Computed values

Q: What does r2SCAN give for MnPd4Al5 (P4/mmm)?
A: The N(E$_{F}$) is 0.34 per eV per atom.

Q: What does r2SCAN give for AlIrO$_{4}$ (No. 109)?
A: The stiffness coefficient c$_{11}$ is 502 GPa, the stiffness coefficient c$_{12}$ is 54.4 GPa, the stiffness coefficient c$_{13}$ is 164 GPa, the stiffness coefficient c$_{33}$ is 505 GPa, the stiffness coefficient c$_{44}$ is 143 GPa and the stiffness coefficient c$_{66}$ is 54.0 GPa.

Task: estimate the r2SCAN result for Fe2Co (I4/mmm).
Answer: net magnetization 2.48 μ_B/atom

Q: What does r2SCAN give for Rb$_{2}$Sr$_{2}$NpO$_{6}$ (No. 12)?
A: The formation energy is -2.79 eV/atom.

Task: estimate the r2SCAN result for Sc$_{4}$CuZn$_{2}$Al (No. 166).
Answer: interband contribution to ε$_{2}$ at 0.5 eV 32, interband contribution to ε$_{2}$ at 0.75 eV 11, interband contribution to ε$_{2}$ at 1 eV 9.2, interband contribution to ε$_{2}$ at 1.25 eV 16, interband contribution to ε$_{2}$ at 1.5 eV 20 and interband contribution to ε$_{2}$ at 2 eV 18

Task: estimate the r2SCAN result for Pd$_{4}$Ag$_{3}$Au$_{2}$ (No. 12).
Answer: ρλ along the worst axis 16.4 ×10⁻¹⁶ Ω m²

Task: estimate the r²SCAN+rVV10 shifted to the HSE06 gap result for Ba$_{6}$Ge$_{2}$NH (No. 14).
Answer: theoretical optical absorption onset relative to E$_{g}$ 0.11 eV, energy at which direct absorption first reaches 10 per micrometre 1.33 eV, linear absorption coefficient (direct transitions, 589 nm) 54 per μm and ideal solar cell efficiency η (thickness L = 0.5 μm, direct absorption) 26.7 %

Q: What does r2SCAN give for Ca$_{2}$Ni$_{4}$ZnGe$_{3}$ (No. 115)?
A: The L* value is 80, the a* is 2, the b* value is 6 and the CIELAB chroma C* is 6.

Q: What does r2SCAN give for SrMg$_{3}$(CO$_{3}$)$_{4}$ (No. 155)?
A: The average partial charge on strontium by Bader partitioning is 1.68 e, the average partial charge on magnesium by Bader partitioning is 1.79 e, the average partial charge on carbon by Bader partitioning is 2.39 e and the average partial charge on oxygen by Bader partitioning is -1.38 e.

Task: estimate the r2SCAN result for Ti$_{8}$FeRh$_{3}$ (No. 123).
Answer: plasma energy ħω_p 3.37 eV, r.m.s. Fermi speed 3.48 ×10⁵ m/s, λ × ρ$_{0}$ 15.6 ×10⁻¹⁶ Ω m², min. plasma freq. 1.81 eV, largest principal value of ω$_{p}$ 3.92 eV and product of resistivity and electron mean free path along the most favourable axis 11.5 ×10⁻¹⁶ Ω m²

Q: What does r2SCAN give for Sc6Pd7Al16 (Fm-3m)?
A: The V$_{zz}$ at the Sc nucleus is 2.97 ×10²¹ V/m², the asymmetry parameter η of the Sc EFG tensor is 0.00, the Sc quadrupolar coupling constant C$_{Q}$ (absolute value) is 15.8 MHz and the max. NQR freq. (Sc) is 3.38 MHz.

Q: What does r2SCAN give for VCoRhGa (No. 216)?
A: The reflectance dip wavelength is 440 nm and the dip reflectance is 58 %.

Task: estimate the r²SCAN shifted to the HSE06 gap result for K2NaRhF6 (Fm-3m).
Answer: energy at which direct absorption first reaches 10 per micrometre 8.00 eV, linear absorption coefficient (direct transitions, 589 nm) 0.00 per μm and ideal solar cell efficiency η (thickness L = 0.5 μm, direct absorption) 0.0 %

Q: What does HSE06 give for LuAgS$_{2}$ (No. 141)?
A: The theoretical electronic band gap is 1.75 eV.

Task: estimate the r2SCAN result for Ba3Ti4Nb4O21 (C2/c).
Answer: energy above the convex hull 0.0 meV atom⁻¹, atomisation energy per atom 6.68 eV/atom and mass per unit volume 5.21 g/cm3

Q: What does r2SCAN give for AgGaSn (No. 129)?
A: The average partial charge on silver by Bader partitioning is -0.38 e, the average partial charge on gallium by Bader partitioning is 0.18 e and the average partial charge on tin by Bader partitioning is 0.20 e.